Relaxed structures from a DFT study of interstitial C at the Si core of the basal 90° Shockley partial in SiC (P63mc)

They can include metastable forms and reference structures, such as a clean host or a free molecule. Learned potentials proposed many of the starting structures, and made any amorphous part.

The defect in the dipole's cell (C449Si448, charge +2), relaxed in r2SCAN:
897
Lattice="19.5304 -20.1947 -1.4829 17.7455 20.1947 1.5496 0 0 12.3107" pbc="T T T"
C 7.012 -2.978 -0.079
Si 5.335 -2.252 -0.093
C 19.103 -17.97 0.007
Si 20.905 -17.344 -0.008
C 20.982 -15.451 0.009
C 15.687 -15.424 0.023
Si 17.466 -14.798 0.019
Si 22.777 -14.827 0.008
C 17.497 -12.908 0.029
C 22.813 -12.921 0.027
Si 15.736 -12.275 0.035
Si 21.042 -12.286 0.029
Si 26.388 -12.318 0.045
C 10.427 -10.415 0.037
C 15.734 -10.398 0.044
C 21.051 -10.39 0.04
C 26.398 -10.398 0.047
Si 13.962 -9.777 0.046
Si 19.271 -9.76 0.044
Si 24.618 -9.752 0.043
C 8.648 -7.95 0.01
C 24.616 -7.831 0.049
Si 10.42 -7.353 0.044
Si 26.399 -7.188 0.048
C 26.392 -5.26 0.047
C 31.82 -5.325 0.046
Si 6.936 -4.85 -0.027
Si 28.194 -4.611 0.04
C 33.754 -2.821 0.031
C 28.21 -2.644 0.03
Si 32 -2.166 0.032
Si 26.308 -2.089 0.042
C 26.156 -0.183 0.044
C 13.94 -7.901 0.057
C 19.25 -7.863 0.055
C 29.975 -7.832 0.052
Si 15.695 -7.258 0.061
Si 21.021 -7.232 0.053
C 10.412 -5.507 0.064
C 15.644 -5.376 0.077
C 20.97 -5.338 0.061
Si 12.139 -4.817 0.083
Si 17.391 -4.728 0.073
Si 22.737 -4.695 0.055
C 12.084 -2.933 0.126
C 17.277 -2.836 0.086
C 22.627 -2.798 0.056
Si 15.479 -2.219 0.106
Si 20.793 -2.19 0.068
C 15.255 -0.334 0.131
C 20.589 -0.305 0.071
Si 18.77 0.324 0.087
Si 10.32 -2.407 0.156
Si 13.426 0.279 0.186
C 9.897 -0.574 0.452
C 8.31 -0.558 1.105
Si 7.891 -2.39 1.446
C 2.932 -0.318 1.439
C 29.717 -0.239 1.414
Si 4.762 0.293 1.382
C 4.938 2.184 1.444
Si 6.779 2.767 1.445
Si 18.245 -17.331 1.548
C 23.656 -15.471 1.542
Si 7.767 -7.347 1.543
C 7.78 -5.493 1.526
C 4.439 -2.875 1.459
Si 2.717 -2.213 1.47
Si 29.236 -2.1 1.538
Si 31.496 0.39 1.537
C 6.82 4.676 1.498
Si 10.431 10.429 1.543
C 15.8 12.309 1.54
C 21.099 12.285 1.539
Si 17.586 12.93 1.537
Si 22.871 12.89 1.54
Si 12.246 12.963 1.537
C 17.646 14.823 1.523
C 22.909 14.765 1.519
Si 14.111 15.474 1.524
Si 19.439 15.452 1.514
C 19.557 17.349 1.488
Si 17.818 17.994 1.5
C 18.323 -15.442 1.556
Si 14.833 -14.774 1.565
Si 20.11 -14.811 1.551
C 14.854 -12.896 1.572
C 20.149 -12.913 1.565
C 25.487 -12.946 1.578
Si 13.09 -12.271 1.577
Si 18.382 -12.282 1.57
Si 23.712 -12.297 1.57
C 13.086 -10.408 1.582
C 18.387 -10.395 1.581
C 23.724 -10.39 1.58
Si 11.312 -9.804 1.578
Si 16.612 -9.765 1.585
Si 21.941 -9.756 1.581
Si 27.29 -9.755 1.589
C 11.302 -7.945 1.583
C 16.587 -7.876 1.597
C 21.929 -7.85 1.59
C 27.296 -7.822 1.588
Si 13.053 -7.296 1.597
Si 18.351 -7.243 1.596
Si 23.706 -7.213 1.588
Si 29.082 -7.189 1.589
C 13.019 -5.424 1.618
C 18.295 -5.356 1.608
C 23.67 -5.308 1.59
C 29.1 -5.251 1.583
Si 9.543 -4.916 1.604
Si 14.752 -4.752 1.62
Si 20.052 -4.715 1.602
Si 25.447 -4.651 1.579
Si 30.935 -4.679 1.582
C 14.652 -2.86 1.645
C 19.936 -2.822 1.606
C 31.016 -2.773 1.573
C 25.372 -2.737 1.566
Si 18.123 -2.202 1.621
Si 23.499 -2.16 1.583
Si 34.679 -2.189 1.57
C 17.922 -0.317 1.627
C 23.278 -0.275 1.575
C 34.888 -0.293 1.574
Si 21.433 0.344 1.593
Si 36.696 0.334 1.553
C 10.509 2.085 1.647
C 15.937 2.202 1.631
C 21.255 2.231 1.599
C 31.591 2.274 1.564
C 26.424 2.4 1.6
Si 12.302 2.768 1.64
Si 17.696 2.839 1.612
Si 22.985 2.885 1.598
Si 33.375 2.889 1.564
Si 28.147 3.048 1.588
C 12.236 4.672 1.598
C 17.612 4.727 1.592
C 22.922 4.763 1.586
C 28.176 4.876 1.576
Si 8.627 5.285 1.561
Si 14.019 5.33 1.593
Si 19.373 5.368 1.586
Si 24.662 5.433 1.587
Si 29.946 5.459 1.582
C 8.635 7.218 1.554
C 13.991 7.239 1.573
C 19.337 7.259 1.573
C 24.643 7.3 1.58
C 29.952 7.32 1.584
Si 12.204 7.86 1.567
Si 17.556 7.88 1.571
Si 22.866 7.898 1.574
Si 28.178 7.927 1.587
C 12.207 9.776 1.552
C 17.55 9.772 1.557
C 22.856 9.768 1.562
Si 15.776 10.405 1.554
Si 21.087 10.399 1.556
Si 26.396 10.385 1.572
C 9.559 -3.087 1.667
Si 12.867 -2.26 1.673
Si 16.104 0.309 1.657
Si 26.656 0.566 1.743
C 12.578 -0.377 1.753
Si 10.705 0.186 1.889
Si 28.824 0.57 2.748
Si 7.494 0.207 2.754
C 5.621 -0.359 2.89
C 7.013 -2.978 2.999
Si 5.336 -2.252 2.985
Si 2.078 0.321 2.989
C 7.686 2.105 2.973
C 2.24 2.213 3.008
Si 4.058 2.826 2.992
Si 5.93 5.331 3.039
C 16.898 17.362 3.045
C 19.096 -17.97 3.082
Si 20.902 -17.345 3.069
C 20.98 -15.452 3.086
C 15.679 -15.429 3.103
Si 17.46 -14.802 3.098
Si 22.776 -14.828 3.085
C 17.495 -12.91 3.108
C 22.813 -12.922 3.104
Si 15.734 -12.276 3.113
Si 21.041 -12.287 3.106
Si 26.388 -12.319 3.123
C 10.428 -10.417 3.113
C 15.734 -10.399 3.122
C 21.051 -10.391 3.118
C 26.398 -10.398 3.125
Si 13.962 -9.778 3.123
Si 19.271 -9.76 3.122
Si 24.617 -9.753 3.121
C 8.648 -7.951 3.087
C 13.941 -7.901 3.134
C 19.25 -7.863 3.132
C 24.613 -7.832 3.126
C 29.973 -7.827 3.133
Si 10.42 -7.354 3.12
Si 15.695 -7.258 3.138
Si 21.021 -7.232 3.13
Si 26.394 -7.189 3.125
C 10.413 -5.507 3.142
C 20.97 -5.338 3.137
C 26.377 -5.26 3.124
C 31.81 -5.311 3.131
Si 6.936 -4.851 3.05
Si 22.737 -4.695 3.13
Si 28.168 -4.609 3.105
C 22.629 -2.796 3.125
C 33.727 -2.809 3.112
C 28.152 -2.619 3.079
Si 20.792 -2.187 3.139
Si 31.966 -2.151 3.108
Si 26.201 -2.099 3.122
C 20.585 -0.302 3.133
C 32.209 -0.26 3.116
Si 24.015 0.371 3.15
Si 34.037 0.352 3.107
C 18.603 2.216 3.15
C 34.193 2.239 3.108
C 23.863 2.26 3.139
C 29.012 2.388 3.09
Si 9.545 2.691 3.139
Si 20.349 2.855 3.137
Si 25.563 2.97 3.141
Si 30.768 2.95 3.106
C 9.527 4.626 3.118
C 14.934 4.71 3.136
C 20.273 4.739 3.125
C 25.546 4.825 3.132
C 30.809 4.813 3.115
Si 11.319 5.294 3.128
Si 16.706 5.354 3.128
Si 22.023 5.388 3.122
Si 27.3 5.46 3.13
C 11.31 7.219 3.108
C 16.67 7.252 3.112
C 21.994 7.27 3.112
C 27.296 7.318 3.125
Si 9.53 7.861 3.094
Si 14.883 7.871 3.11
Si 20.216 7.887 3.109
Si 25.518 7.916 3.117
C 9.537 9.787 3.083
C 14.881 9.772 3.095
C 20.206 9.769 3.097
C 25.512 9.773 3.109
Si 13.105 10.412 3.091
Si 18.437 10.404 3.093
Si 23.737 10.389 3.099
C 13.126 12.329 3.081
C 18.457 12.3 3.078
C 23.74 12.26 3.083
Si 14.922 12.94 3.078
Si 20.235 12.919 3.075
C 14.977 14.84 3.069
C 20.29 14.808 3.057
Si 22.072 15.423 3.05
Si 16.784 15.462 3.06
C 15.645 -5.375 3.155
Si 12.139 -4.817 3.16
Si 17.391 -4.728 3.15
C 12.085 -2.933 3.203
C 17.278 -2.835 3.162
Si 10.321 -2.407 3.233
Si 15.48 -2.219 3.183
C 15.256 -0.334 3.207
C 25.799 -0.244 3.165
Si 18.768 0.325 3.156
C 13.244 2.171 3.189
Si 15.016 2.818 3.167
Si 13.427 0.279 3.263
C 9.898 -0.574 3.53
C 8.311 -0.558 4.183
C 29.49 -0.136 4.335
C 4.439 -2.875 4.536
Si 7.892 -2.39 4.523
Si 2.717 -2.213 4.546
C 2.933 -0.318 4.515
Si 4.763 0.293 4.459
C 4.938 2.184 4.521
Si 6.779 2.767 4.523
Si 18.242 -17.332 4.624
C 23.655 -15.471 4.619
C 18.322 -15.443 4.633
Si 14.827 -14.78 4.647
Si 20.109 -14.812 4.628
C 20.148 -12.914 4.643
Si 18.382 -12.283 4.648
Si 23.711 -12.297 4.647
Si 7.767 -7.348 4.62
C 7.78 -5.494 4.603
Si 29.12 -2.159 4.621
Si 34.667 -2.186 4.646
C 34.862 -0.291 4.643
Si 36.682 0.334 4.626
Si 31.363 0.405 4.641
C 6.819 4.676 4.576
Si 8.627 5.285 4.639
C 8.635 7.218 4.632
C 19.338 7.259 4.65
Si 12.203 7.861 4.645
Si 17.556 7.88 4.648
Si 22.864 7.901 4.65
C 12.206 9.777 4.63
C 17.55 9.772 4.634
C 22.855 9.769 4.639
Si 10.43 10.431 4.622
Si 15.776 10.406 4.631
Si 21.087 10.4 4.633
Si 26.397 10.383 4.648
C 15.8 12.31 4.618
C 21.1 12.285 4.617
Si 17.586 12.931 4.615
Si 22.872 12.889 4.617
Si 12.242 12.969 4.619
C 17.645 14.825 4.601
C 22.909 14.765 4.596
Si 14.102 15.483 4.604
Si 19.438 15.452 4.592
C 19.555 17.35 4.566
Si 17.815 17.995 4.578
C 18.007 19.891 4.57
C 14.851 -12.9 4.651
C 25.487 -12.946 4.655
Si 13.089 -12.271 4.652
C 13.086 -10.408 4.658
C 18.387 -10.395 4.658
C 23.723 -10.39 4.657
Si 11.312 -9.804 4.654
Si 16.612 -9.764 4.662
Si 21.94 -9.757 4.659
Si 27.289 -9.754 4.666
C 11.302 -7.945 4.66
C 16.588 -7.875 4.674
C 21.926 -7.851 4.668
C 27.293 -7.82 4.666
Si 13.053 -7.296 4.674
Si 18.351 -7.243 4.674
Si 23.703 -7.215 4.666
Si 29.076 -7.183 4.668
C 13.02 -5.424 4.695
C 18.296 -5.354 4.685
C 23.663 -5.311 4.67
C 29.081 -5.23 4.662
Si 9.543 -4.916 4.682
Si 14.752 -4.751 4.698
Si 20.053 -4.714 4.679
Si 25.439 -4.657 4.668
Si 30.91 -4.664 4.662
C 9.559 -3.087 4.744
C 14.653 -2.859 4.723
C 19.938 -2.819 4.682
C 25.346 -2.752 4.668
C 30.959 -2.718 4.653
Si 18.124 -2.201 4.698
Si 23.469 -2.159 4.672
C 17.922 -0.315 4.703
C 23.181 -0.282 4.671
Si 16.105 0.31 4.733
Si 21.391 0.34 4.681
Si 26.533 0.47 4.703
C 10.51 2.085 4.724
C 15.936 2.202 4.708
C 21.237 2.231 4.677
C 26.439 2.338 4.676
C 31.55 2.278 4.658
Si 12.303 2.768 4.717
Si 17.695 2.839 4.689
Si 22.966 2.886 4.67
Si 33.35 2.883 4.65
Si 28.169 2.97 4.672
C 12.236 4.672 4.676
C 17.612 4.727 4.669
C 22.915 4.765 4.661
C 28.181 4.827 4.664
Si 14.019 5.33 4.671
Si 19.374 5.368 4.662
Si 24.653 5.442 4.659
Si 29.945 5.441 4.661
C 13.991 7.239 4.651
C 24.639 7.305 4.654
C 29.95 7.309 4.663
Si 28.179 7.923 4.662
Si 12.868 -2.259 4.751
C 12.579 -0.377 4.831
Si 10.706 0.186 4.967
C 28.354 0.045 5.118
Si 7.495 0.207 5.831
C 5.621 -0.359 5.967
Si 20.903 -17.345 6.144
Si 6.936 -4.851 6.128
C 7.013 -2.978 6.076
Si 5.336 -2.253 6.062
Si 2.076 0.321 6.063
C 7.686 2.105 6.051
C 2.239 2.213 6.083
Si 4.057 2.826 6.069
Si 5.93 5.331 6.117
C 14.974 14.843 6.143
C 20.29 14.808 6.134
Si 22.073 15.423 6.127
Si 16.781 15.465 6.136
C 16.89 17.365 6.12
C 19.1 -17.97 6.156
C 20.981 -15.451 6.163
C 15.685 -15.427 6.182
Si 17.463 -14.8 6.176
Si 22.777 -14.827 6.162
C 17.496 -12.909 6.185
C 22.813 -12.922 6.182
Si 15.735 -12.275 6.189
Si 21.041 -12.287 6.184
Si 26.388 -12.318 6.201
C 10.427 -10.414 6.19
C 15.734 -10.398 6.199
C 21.05 -10.391 6.195
C 26.397 -10.397 6.203
Si 13.962 -9.777 6.199
Si 19.271 -9.76 6.199
Si 24.617 -9.752 6.199
C 8.648 -7.949 6.165
C 13.941 -7.9 6.211
C 19.249 -7.864 6.21
C 24.613 -7.831 6.204
C 29.971 -7.824 6.208
Si 10.42 -7.354 6.198
Si 15.696 -7.258 6.216
Si 21.02 -7.232 6.209
Si 26.395 -7.188 6.206
C 10.413 -5.507 6.219
C 15.646 -5.375 6.232
C 20.967 -5.339 6.216
C 26.378 -5.259 6.207
C 31.806 -5.309 6.196
Si 12.139 -4.817 6.238
Si 17.392 -4.727 6.228
Si 22.733 -4.697 6.212
Si 28.168 -4.598 6.211
C 17.281 -2.833 6.241
C 22.617 -2.8 6.215
C 33.718 -2.805 6.183
C 28.155 -2.59 6.215
Si 20.784 -2.186 6.224
Si 26.185 -2.081 6.217
Si 31.95 -2.148 6.2
C 20.561 -0.302 6.226
C 32.169 -0.258 6.185
C 25.749 -0.222 6.209
Si 18.758 0.325 6.241
Si 23.976 0.375 6.209
Si 34.015 0.353 6.176
C 18.598 2.216 6.23
C 34.19 2.238 6.183
C 23.846 2.266 6.205
Si 9.545 2.691 6.217
Si 15.017 2.818 6.245
Si 20.343 2.856 6.217
Si 30.75 2.933 6.222
Si 25.543 2.983 6.202
C 9.527 4.626 6.195
C 14.935 4.71 6.214
C 20.271 4.74 6.204
C 25.538 4.836 6.19
C 30.8 4.803 6.204
Si 11.319 5.294 6.206
Si 16.707 5.354 6.206
Si 22.021 5.389 6.199
Si 27.295 5.466 6.196
C 11.309 7.219 6.186
C 16.67 7.252 6.19
C 21.993 7.271 6.19
C 27.293 7.322 6.197
Si 9.53 7.861 6.171
Si 14.883 7.871 6.187
Si 20.215 7.887 6.187
Si 25.517 7.918 6.192
C 9.535 9.787 6.16
C 14.881 9.772 6.172
C 20.206 9.769 6.174
C 25.511 9.775 6.186
Si 13.105 10.413 6.167
Si 18.437 10.404 6.17
Si 23.736 10.39 6.177
C 13.126 12.329 6.156
C 18.458 12.3 6.155
C 23.739 12.261 6.161
Si 14.922 12.942 6.154
Si 20.235 12.92 6.152
C 12.085 -2.933 6.281
Si 10.321 -2.407 6.311
Si 15.482 -2.218 6.261
C 15.259 -0.333 6.286
Si 13.428 0.279 6.342
C 13.245 2.171 6.267
C 28.975 2.39 6.272
C 9.898 -0.574 6.607
Si 28.6 0.644 6.81
C 8.31 -0.558 7.261
Si 4.762 0.293 7.535
C 4.438 -2.875 7.613
Si 7.892 -2.39 7.601
Si 2.717 -2.213 7.622
C 2.932 -0.318 7.59
C 4.938 2.184 7.598
Si 6.779 2.767 7.6
C 19.554 17.35 7.642
C 18.005 19.891 7.638
Si 18.254 -17.33 7.702
C 23.656 -15.471 7.697
C 18.328 -15.441 7.711
Si 14.834 -14.772 7.722
Si 20.113 -14.81 7.706
C 14.854 -12.894 7.728
C 20.15 -12.913 7.721
C 25.487 -12.946 7.733
Si 13.091 -12.265 7.73
Si 18.383 -12.281 7.725
Si 23.712 -12.297 7.725
C 13.086 -10.404 7.737
C 18.387 -10.394 7.736
C 23.724 -10.389 7.735
Si 11.312 -9.802 7.732
Si 16.612 -9.764 7.74
Si 21.94 -9.756 7.736
Si 27.29 -9.753 7.744
C 11.301 -7.943 7.738
C 21.927 -7.851 7.745
C 27.295 -7.82 7.744
Si 7.766 -7.347 7.698
Si 23.703 -7.214 7.745
Si 29.078 -7.182 7.747
C 7.78 -5.493 7.681
C 29.092 -5.236 7.744
Si 25.438 -4.656 7.749
Si 30.927 -4.67 7.742
C 31.001 -2.767 7.739
Si 34.672 -2.189 7.719
C 34.871 -0.293 7.705
Si 36.686 0.334 7.695
Si 26.492 0.596 7.71
C 31.584 2.268 7.747
Si 22.966 2.888 7.746
Si 33.363 2.884 7.73
C 6.819 4.676 7.653
C 17.613 4.727 7.749
C 22.915 4.767 7.739
Si 8.627 5.285 7.716
Si 14.019 5.33 7.749
Si 19.374 5.368 7.742
Si 24.653 5.444 7.735
Si 29.944 5.46 7.742
C 8.635 7.218 7.71
C 13.991 7.239 7.729
C 19.338 7.259 7.728
C 24.641 7.307 7.731
C 29.952 7.322 7.742
Si 12.203 7.861 7.722
Si 17.556 7.88 7.726
Si 22.864 7.901 7.727
Si 28.177 7.927 7.738
C 12.205 9.778 7.707
C 17.55 9.772 7.712
C 22.855 9.77 7.717
Si 10.429 10.432 7.699
Si 15.776 10.406 7.708
Si 21.087 10.4 7.711
Si 26.395 10.385 7.726
C 15.8 12.31 7.694
C 21.1 12.285 7.694
Si 17.586 12.931 7.691
Si 22.871 12.89 7.695
Si 12.241 12.97 7.689
C 17.645 14.825 7.676
C 22.909 14.765 7.674
Si 14.098 15.485 7.678
Si 19.438 15.452 7.668
Si 17.813 17.995 7.652
C 16.587 -7.875 7.752
Si 13.053 -7.295 7.751
Si 18.351 -7.242 7.752
C 13.02 -5.423 7.773
C 18.296 -5.354 7.764
C 23.663 -5.311 7.75
Si 9.543 -4.916 7.76
Si 14.752 -4.751 7.776
Si 20.053 -4.714 7.759
C 9.559 -3.087 7.822
C 14.653 -2.859 7.8
C 19.937 -2.819 7.768
C 25.341 -2.754 7.751
Si 12.868 -2.259 7.828
Si 18.124 -2.2 7.78
Si 23.469 -2.157 7.755
Si 29.217 -2.072 7.772
C 17.923 -0.315 7.791
C 23.182 -0.278 7.753
Si 16.105 0.31 7.816
Si 21.392 0.342 7.763
Si 31.425 0.386 7.77
C 10.51 2.085 7.802
C 15.936 2.202 7.788
C 21.237 2.232 7.755
C 26.371 2.45 7.758
Si 12.303 2.768 7.795
Si 17.696 2.839 7.77
Si 28.117 3.071 7.784
C 12.236 4.672 7.753
C 28.166 4.895 7.754
C 12.579 -0.377 7.909
C 29.666 -0.232 7.936
Si 10.706 0.186 8.045
Si 7.494 0.207 8.909
C 5.62 -0.359 9.045
Si 5.335 -2.253 9.14
Si 2.079 0.321 9.138
C 7.685 2.105 9.128
Si 4.058 2.826 9.146
C 19.109 -17.97 9.236
Si 20.909 -17.344 9.223
C 20.984 -15.45 9.241
Si 22.778 -14.827 9.24
C 8.647 -7.948 9.243
Si 6.936 -4.85 9.206
C 7.012 -2.978 9.154
C 25.792 -0.222 9.233
C 2.241 2.213 9.16
Si 5.931 5.331 9.194
Si 9.53 7.861 9.249
C 9.536 9.787 9.237
C 14.881 9.773 9.249
Si 13.105 10.413 9.243
Si 18.437 10.404 9.248
C 13.126 12.33 9.229
C 18.458 12.3 9.232
C 23.738 12.262 9.239
Si 14.922 12.941 9.229
Si 20.235 12.92 9.23
C 14.975 14.841 9.216
C 20.29 14.808 9.211
Si 22.072 15.424 9.205
Si 16.782 15.463 9.212
C 16.893 17.363 9.194
C 15.689 -15.424 9.258
Si 17.468 -14.798 9.253
C 17.498 -12.907 9.263
C 22.814 -12.921 9.26
Si 15.736 -12.274 9.267
Si 21.042 -12.286 9.261
Si 26.388 -12.318 9.278
C 10.428 -10.409 9.27
C 15.734 -10.397 9.277
C 21.051 -10.39 9.274
C 26.398 -10.398 9.28
Si 13.962 -9.775 9.278
Si 19.272 -9.759 9.277
Si 24.618 -9.751 9.277
C 13.94 -7.899 9.289
C 19.25 -7.863 9.288
C 24.615 -7.831 9.282
C 29.975 -7.83 9.284
Si 10.42 -7.353 9.276
Si 15.695 -7.257 9.294
Si 21.021 -7.231 9.286
Si 26.397 -7.186 9.284
C 10.413 -5.507 9.297
C 15.645 -5.375 9.31
C 20.97 -5.337 9.295
C 26.384 -5.256 9.285
C 31.818 -5.324 9.276
Si 12.139 -4.817 9.316
Si 17.391 -4.727 9.306
Si 22.737 -4.693 9.293
Si 28.178 -4.592 9.286
C 17.278 -2.835 9.32
C 22.628 -2.794 9.302
C 33.748 -2.819 9.264
C 28.174 -2.604 9.288
Si 15.48 -2.218 9.34
Si 20.792 -2.186 9.307
Si 31.991 -2.166 9.271
Si 26.219 -2.079 9.273
C 20.587 -0.301 9.318
C 32.282 -0.276 9.27
Si 18.769 0.325 9.327
Si 34.071 0.348 9.26
Si 24.012 0.379 9.275
C 13.245 2.171 9.345
C 18.603 2.216 9.31
C 34.211 2.238 9.262
C 23.844 2.268 9.287
C 29 2.405 9.292
Si 9.545 2.691 9.294
Si 15.017 2.818 9.324
Si 20.349 2.855 9.297
Si 25.525 3.013 9.287
Si 30.768 2.952 9.276
C 9.527 4.626 9.273
C 14.934 4.71 9.292
C 20.274 4.739 9.283
C 30.809 4.817 9.278
C 25.531 4.86 9.285
Si 11.319 5.294 9.284
Si 16.706 5.354 9.285
Si 22.024 5.389 9.279
Si 27.284 5.494 9.287
C 11.31 7.219 9.263
C 16.67 7.253 9.267
C 21.995 7.272 9.269
C 27.29 7.342 9.281
Si 14.883 7.871 9.265
Si 20.216 7.887 9.265
Si 25.512 7.924 9.273
C 20.206 9.769 9.252
C 25.508 9.779 9.265
Si 23.734 10.392 9.255
C 12.085 -2.933 9.359
Si 10.321 -2.407 9.389
C 15.256 -0.334 9.365
Si 13.427 0.279 9.42
Si 28.831 0.554 9.455
C 9.897 -0.574 9.685
C 8.31 -0.558 10.338
Si 4.761 0.293 10.613
Si 26.676 0.575 10.642
C 4.438 -2.875 10.691
Si 7.891 -2.39 10.679
Si 2.716 -2.213 10.701
C 2.93 -0.317 10.669
C 4.938 2.184 10.676
Si 6.779 2.767 10.678
C 6.819 4.676 10.731
Si 19.438 15.452 10.746
C 19.556 17.349 10.719
Si 17.817 17.994 10.728
C 18.009 19.891 10.712
Si 18.258 -17.329 10.779
C 23.656 -15.471 10.775
C 18.33 -15.44 10.788
Si 14.835 -14.775 10.797
Si 20.114 -14.81 10.784
C 14.852 -12.897 10.805
C 20.15 -12.912 10.798
C 25.487 -12.946 10.811
Si 13.09 -12.265 10.808
Si 18.384 -12.281 10.803
Si 23.712 -12.297 10.803
C 13.086 -10.404 10.815
C 18.387 -10.394 10.814
C 23.724 -10.389 10.813
Si 11.312 -9.801 10.811
Si 16.613 -9.764 10.818
Si 21.942 -9.755 10.814
Si 27.291 -9.754 10.821
C 11.301 -7.943 10.816
C 16.587 -7.875 10.83
C 21.929 -7.849 10.823
C 27.297 -7.822 10.821
Si 7.766 -7.347 10.776
Si 13.053 -7.295 10.83
Si 18.351 -7.243 10.829
Si 23.708 -7.211 10.822
Si 29.083 -7.188 10.821
C 7.78 -5.493 10.759
C 18.295 -5.355 10.841
C 23.672 -5.305 10.827
C 29.103 -5.25 10.815
Si 9.543 -4.916 10.837
Si 20.052 -4.715 10.836
Si 30.938 -4.68 10.815
Si 25.451 -4.645 10.826
C 19.935 -2.821 10.844
C 31.023 -2.775 10.809
C 25.378 -2.728 10.832
Si 23.502 -2.158 10.837
Si 34.689 -2.192 10.798
Si 29.242 -2.094 10.817
C 34.91 -0.296 10.79
C 29.731 -0.23 10.834
Si 36.706 0.333 10.777
Si 31.513 0.382 10.81
C 21.249 2.232 10.839
C 31.595 2.272 10.81
C 26.419 2.408 10.801
Si 17.697 2.839 10.848
Si 22.975 2.888 10.827
Si 33.379 2.889 10.802
Si 28.143 3.051 10.799
C 12.236 4.672 10.831
C 17.613 4.727 10.826
C 22.918 4.766 10.821
C 28.173 4.883 10.821
Si 8.627 5.285 10.794
Si 14.019 5.33 10.826
Si 19.375 5.368 10.82
Si 24.652 5.45 10.824
Si 29.944 5.464 10.811
C 8.635 7.218 10.787
C 13.991 7.239 10.806
C 19.338 7.26 10.806
C 24.639 7.312 10.815
C 29.951 7.324 10.818
Si 12.204 7.861 10.8
Si 17.556 7.88 10.804
Si 22.863 7.903 10.808
Si 28.177 7.935 10.819
C 12.207 9.777 10.784
C 17.55 9.772 10.789
C 22.854 9.771 10.795
Si 10.43 10.43 10.776
Si 15.776 10.405 10.785
Si 21.086 10.401 10.789
Si 26.395 10.387 10.804
C 15.8 12.309 10.771
C 21.099 12.286 10.772
Si 17.586 12.93 10.768
Si 22.871 12.891 10.773
Si 12.245 12.964 10.768
C 17.645 14.824 10.752
C 22.909 14.766 10.752
Si 14.109 15.476 10.757
C 13.019 -5.424 10.851
Si 14.752 -4.751 10.854
C 9.558 -3.087 10.9
C 14.652 -2.859 10.878
Si 12.867 -2.259 10.906
Si 18.123 -2.202 10.857
C 17.922 -0.317 10.867
C 23.275 -0.273 10.851
Si 16.104 0.309 10.893
Si 21.433 0.345 10.854
C 10.509 2.085 10.88
C 15.937 2.202 10.865
Si 12.302 2.768 10.873
C 12.578 -0.377 10.986
Si 10.705 0.186 11.123
Si 7.493 0.207 11.987
C 5.619 -0.359 12.123
Si 2.08 0.322 12.221
C 7.685 2.105 12.206
C 2.242 2.213 12.24
Si 4.059 2.826 12.225
C 32.313 -0.274 12.338
Si 34.091 0.347 12.333
Si 29.106 0.575 12.277
C 34.217 2.239 12.337
C 28.972 2.376 12.342
Si 30.786 2.952 12.342
C 30.8 4.811 12.349
Si 5.931 5.331 12.272
C 11.31 7.219 12.341
C 16.67 7.252 12.345
C 21.994 7.27 12.347
Si 9.53 7.86 12.326
Si 14.884 7.871 12.343
Si 20.216 7.887 12.343
C 9.537 9.786 12.315
C 14.882 9.772 12.327
C 20.206 9.769 12.33
C 25.509 9.778 12.344
Si 13.106 10.411 12.322
Si 18.437 10.404 12.326
Si 23.735 10.392 12.333
C 13.128 12.325 12.31
C 18.457 12.3 12.31
C 23.739 12.262 12.316
Si 14.923 12.938 12.309
Si 20.234 12.92 12.308
C 14.981 14.836 12.297
C 20.29 14.808 12.289
Si 22.072 15.424 12.283
Si 16.786 15.461 12.291
C 16.905 17.359 12.274
Si 24.124 0.41 12.364
C 13.244 2.171 12.423
C 18.606 2.216 12.387
C 23.877 2.273 12.365
Si 9.545 2.691 12.372
Si 15.016 2.818 12.4
Si 20.352 2.856 12.375
Si 25.572 2.979 12.358
C 9.527 4.626 12.35
C 14.934 4.71 12.369
C 20.274 4.74 12.361
C 25.547 4.835 12.357
Si 11.319 5.295 12.361
Si 16.706 5.354 12.362
Si 22.024 5.388 12.358
Si 27.292 5.486 12.356
C 27.292 7.336 12.356
Si 25.515 7.924 12.352
C 18.012 19.891 13.8
